Compound; System; Method; Remark; Result
reaction H2* + Cl* → HCl* + H* on Ru/Si-terminated CsCl-type RuSi(110) precovered with 8.2 Cl per nm²; surface cell area 0.97 nm²; rev-vdW-DF2; "this method missed its lab check on clean surfaces' barriers; the surface itself rearranges; the layer rearranges into a lower form than its reference; the layer has a lower arrangement that the search missed; the layer rearranges into a higher form than its reference, and a lower one may exist; the search may have missed a lower arrangement of the layer"; reverse activation energy relative to the separately adsorbed products 0.87 eV
the reaction SiH3CH3* → SiH2CH3* + H* on Si-terminated NbSi2(10-12) precovered with 7.8 CH3 per nm²; 1.53 nm² cell; optB88-vdW//rev-vdW-DF2; "the same calculation in rev-vdW-DF2 missed its lab check on clean surfaces' barriers; the surface itself rearranges; the layer rearranges into a higher form than its reference, and a lower one may exist; an adsorbed state may be short-lived; the barrier may be far too high, as the path may not begin at the reactant's lowest pose; may include a further rebuilding of the surface"; reverse activation energy relative to the separately adsorbed products 0.54 eV
the reaction RhCp(CO)2* → Rh(cyclo[CCHCHCHCH])(CO)2* + H* on Rh(111) precovered with 5.7 CO per nm²; 1.57 nm² cell; r2SCAN+rVV10//rev-vdW-DF2; "the same calculation in rev-vdW-DF2 missed its lab check on clean surfaces' barriers; a ligand is bound by another atom than usual; an adsorbate's ring lies on the surface, and has nearly left its metal; the barrier may be too high, as the path starts above the reactants' lowest state; the slab's lower magnetic state isn't used"; reverse activation energy relative to the separately adsorbed products 1.47 eV
surface reaction CH3CH2I_ads → CH2CH2I_ads + H_ads on Ru(0001) with 2.9 × 10¹⁴ cm⁻² of preadsorbed CH2CHCH2; surface cell area 1.02 nm²; rev-vdW-DF2; "this method missed its lab check on clean surfaces' barriers; an adsorbed state may be short-lived"; reverse activation energy relative to the separately adsorbed products 0.60 eV
the reaction H2O* → OH* + H* on Mo(321) precovered with 2.7 CH2CHCH2 per nm²; 1.11 nm² cell; optB88-vdW//rev-vdW-DF2; the same calculation in rev-vdW-DF2 missed its lab check on clean surfaces' barriers; "reverse activation energy relative to the separately adsorbed products 1.97 eV; change in transition-state energy from the clean surface, with both energies relative to the gas 0.17 eV"
SiH3CH3(ads) → SiH2CH3(ads) + H(ads) on Mo3Si(110) (Si termination, Br precoverage 7.4 nm⁻²); surface cell area 1.35 nm²; RPBE//rev-vdW-DF2; the layer rearranges into a higher form than its reference, and a lower one may exist; "reverse activation energy relative to the separately adsorbed products 0.79 eV; E_TS relative to the gas-phase reactant 1.94 eV"
the reaction SiH4* + Cl* → SiH3* + HCl* on Si-terminated CoSi2(111) precovered with 9.9 Cl per nm²; 1.12 nm² cell; rev-vdW-DF2; "this method missed its lab check on clean surfaces' barriers; the surface itself rearranges; the layer rearranges into a lower form than its reference; an adsorbed state may be short-lived; the layer has a lower arrangement that the search missed; the barrier may be too high, as the path starts above the reactants' lowest state; the layer rearranges into a higher form than its reference, and a lower one may exist; may include a further rebuilding of the surface"; reverse activation energy relative to the separately adsorbed products 1.84 eV
Al(CH3)3* → Al(CH3)2* + CH3* over Al3Sc(111) terminated by Al and Sc, N(CH3)2 precoverage 4.3 nm⁻²; surface cell area 1.16 nm²; RPBE//rev-vdW-DF2; "the saddle has no imaginary mode on a rigid slab; the layer rearranges into a higher form than its reference, and a lower one may exist; the barrier may be too low, as DFT didn't follow the whole path"; "reverse activation energy relative to the separately adsorbed products 1.50 eV; E_TS relative to the gas-phase reactant 2.12 eV"
reaction Si2H6* → 2 SiH3* on Co/Si-terminated CoSi(100) precovered with 1.9 (EtCp) per nm²; surface cell area 1.56 nm²; rev-vdW-DF2; "this method missed its lab check on clean surfaces' barriers; the barrier may be too high, as the path starts above the reactants' lowest state; a lower path, on which other bonds change too, may exist"; "reverse activation energy relative to the separately adsorbed products 1.64 eV; E_TS relative to the gas-phase reactant -1.10 eV"
NiSi2(111) surface reaction SiCl4* → SiCl3* + Cl* (Si-terminated slab, 13.0 at./nm² of preadsorbed Si); surface cell area 1.15 nm²; RPBE//rev-vdW-DF2; "the surface itself rearranges; the saddle is mainly another motion than the bond's breaking"; reverse activation energy relative to the separately adsorbed products 1.84 eV
reaction HI* → H* + I* on Ir(111) precovered with 1.9 (MeCp) per nm²; surface cell area 1.61 nm²; RPBE//rev-vdW-DF2; the saddle is mainly another motion than the bond's breaking; reverse activation energy relative to the separately adsorbed products 1.87 eV
the reaction WOF4* + Si* → WOF3* + SiF* on Si-terminated tetragonal WSi2(112) precovered with 12.9 O per nm²; 1.24 nm² cell; optB88-vdW//rev-vdW-DF2; "the same calculation in rev-vdW-DF2 missed its lab check on clean surfaces' barriers; the surface itself rearranges; the layer rearranges into a higher form than its reference, and a lower one may exist; the barrier may be too high, as the path starts above the reactants' lowest state; may include a further rebuilding of the surface"; reverse activation energy relative to the separately adsorbed products 2.96 eV
reaction SiH4* + I* → SiH3* + HI* on Si-terminated tetragonal MoSi2(112) precovered with 5.6 I per nm²; surface cell area 1.24 nm²; rev-vdW-DF2; "this method missed its lab check on clean surfaces' barriers; the surface itself rearranges; the search may have missed a lower arrangement of the layer"; "reverse activation energy relative to the separately adsorbed products 0.94 eV; change in transition-state energy from the clean surface, with both energies relative to the gas 1.31 eV"
surface reaction SiH2Cl2* → SiH2Cl* + Cl* over PtSi(011), Si-terminated, axes b < a < c, with a preadsorbed F density of 5.1 per nm²; surface cell area 1.58 nm²; r2SCAN+rVV10//rev-vdW-DF2; "the same calculation in rev-vdW-DF2 missed its lab check on clean surfaces' barriers; the surface itself rearranges; the layer rearranges into a higher form than its reference, and a lower one may exist"; reverse activation energy relative to the separately adsorbed products 0.86 eV
reaction HCl* → Cl* + H* on Al/Ir-terminated IrAl(110) precovered with 7.8 Cl per nm²; surface cell area 1.02 nm²; rev-vdW-DF2; "this method missed its lab check on clean surfaces' barriers; the layer rearranges into a higher form than its reference, and a lower one may exist; the barrier may be too high, as the path starts above the reactants' lowest state"; reverse activation energy relative to the separately adsorbed products 0.79 eV
elementary step Al(CH3)3* → Al(CH3)2* + CH3* on RhAl(110) (Al/Rh termination) precovered with 7.9 CH3 per nm²; surface cell area 1.01 nm²; r2SCAN+rVV10//rev-vdW-DF2; "the same calculation in rev-vdW-DF2 missed its lab check on clean surfaces' barriers; the barrier may be too high, as the path starts above the reactants' lowest state"; "reverse activation energy relative to the separately adsorbed products 0.56 eV; E_TS relative to the gas-phase reactant 0.46 eV"
reaction H2* + I* → HI* + H* on Al-terminated Al3Ta(110) precovered with 6.5 I per nm²; surface cell area 1.4 nm²; RPBE//rev-vdW-DF2; "the surface itself rearranges; the layer rearranges into a lower form than its reference; the layer has a lower arrangement that the search missed; the layer rearranges into a higher form than its reference, and a lower one may exist; only an estimate, as no saddle converged"; reverse activation energy relative to the separately adsorbed products 1.49 eV
surface step SiH2I2* → SiH2I* + I* on the Ni termination of δ-Ni2Si(100) (cell axes b < a < c) covered beforehand with 5.7 CO per nm²; surface cell area 1.05 nm²; optB88-vdW//rev-vdW-DF2; "the same calculation in rev-vdW-DF2 missed its lab check on clean surfaces' barriers; the layer rearranges into a higher form than its reference, and a lower one may exist"; "reverse activation energy relative to the separately adsorbed products 1.16 eV; E_TS relative to the gas-phase reactant -1.18 eV; change in transition-state energy from the clean surface, with both energies relative to the gas 1.07 eV"
SiH3Cl(ads) → SiH3(ads) + Cl(ads) on C54 TiSi2(111) (Si termination, C6H6 precoverage 1.7 nm⁻²); surface cell area 1.82 nm²; r2SCAN+rVV10//rev-vdW-DF2; "the same calculation in rev-vdW-DF2 missed its lab check on clean surfaces' barriers; only an estimate, as no saddle converged"; "reverse activation energy relative to the separately adsorbed products 0.45 eV; E_TS relative to the gas-phase reactant -0.33 eV"
elementary step CH2CO(ads) → CH2(ads) + CO(ads) on MnP-structured RhSi(011) (cell axes b < a < c) terminated by Si, at Si precoverage of 15.2 nm⁻²; surface cell area 1.58 nm²; r2SCAN+rVV10//rev-vdW-DF2; "the same calculation in rev-vdW-DF2 missed its lab check on clean surfaces' barriers; an adsorbed state may be short-lived; the surface itself rearranges"; reverse activation energy relative to the separately adsorbed products 1.70 eV
the reaction Si3H8* → SiH3SiHSiH3* + H* on Ni/Si-terminated NiSi(111) precovered with 8.6 CO per nm²; 1.16 nm² cell; optB88-vdW//rev-vdW-DF2; "the same calculation in rev-vdW-DF2 missed its lab check on clean surfaces' barriers; the surface itself rearranges; the layer rearranges into a higher form than its reference, and a lower one may exist; the barrier may be too high, as the path starts above the reactants' lowest state"; reverse activation energy relative to the separately adsorbed products 1.56 eV